Calculations on a C atom (bonded to H, O and 2 C) of intact adsorbed AlMe2(OiPr) on amorphous SiO2 with 4.1 Si-CH3 per nm² (coverage 0.69 per nm²) with r²SCAN on r²SCAN+rVV10 geometries (remark: one small patch, and a learned potential made the glass) yield a ground-state Bader charge of C of 0.45 e, a final-state Bader charge of C, including the core-hole charge of -0.60 e and a Bader electron gain ΔN of the adsorbate in response to core ionization (overestimates the transferred charge) of 0.13.
Calculations on a C atom (in CHO2; bonded to H and 2 O) of reacted HCOOH (split into CHO2 (on Si) and H (on Si)) on bare Si(100), with buckled dimers (p(2×2)) (coverage 0.85 per nm²) with r²SCAN on r²SCAN+rVV10 geometries (remark: other products may be lower; less sure, as electrons probably drifted into a level that the hole pulls down) yield a final-state Bader charge of C, including the core-hole charge of 0.47 e and a Bader electron gain ΔN of the adsorbate in response to core ionization (overestimates the transferred charge) of 0.52.
Calculations on a C atom (in C5H2F5O2; bonded to 2 F and C) of reacted hexafluoroacetylacetone (enol) (split into C5H2F5O2 (on Ti) and F (on Ti)) on bare TiN(100) (coverage 0.86 per nm²) with r²SCAN on r²SCAN+rVV10 geometries (remark: other products may be lower) yield a ground-state Bader charge of C of 1.05 e, a final-state Bader charge of C, including the core-hole charge of 0.21 e and a Bader electron gain ΔN of the adsorbate in response to core ionization (overestimates the transferred charge) of 0.80.
Calculations on a C atom (bonded to 2 H, N and C; one of 4 alike) of intact adsorbed Hf(NEtMe)4 on hydroxylated monoclinic HfO₂(1̄11) surface (2.3 terminal OH/nm², 2.3 bridging OH/nm²) (coverage 0.76 per nm²) with r²SCAN on r²SCAN+rVV10 geometries yield a ground-state Bader charge of C of 0.45 e, a final-state Bader charge of C, including the core-hole charge of -0.75 e, a Bader electron gain ΔN of the adsorbate in response to core ionization (overestimates the transferred charge) of 0.17 and a spread of initial-state C 1s binding-energy shifts over like sites (maximum minus minimum) of 0.42 eV.
Calculations on a C atom (in C11H13Hf; bonded to 3 H and Hf) of reacted HfCp2Me2 (split into C11H13Hf (on O) and CH3 (on Ru)) on Ru(0001) with one hcp-bound O atom per four top-layer Ru atoms (2×2 periodicity) (coverage 0.99 per nm²) with r²SCAN on r²SCAN+rVV10 geometries (remark: other products may be lower) yield a ground-state Bader charge of C of -0.47 e, a final-state Bader charge of C, including the core-hole charge of -1.24 e and a Bader electron gain ΔN of the adsorbate in response to core ionization (overestimates the transferred charge) of 0.45.
Calculations on Hf substituting for Si in 4H-SiC (4H polytype, charge 0, on the Si site with 4 C at 1.88 to 1.89 Å, atom: C with 4 Si at 1.91 to 1.92 Å, 3.0 Å from the defect) with r2SCAN yield a ground-state Bader charge of C of -2.72 e and a defect-induced change in the Bader charge on carbon of 0.01 e.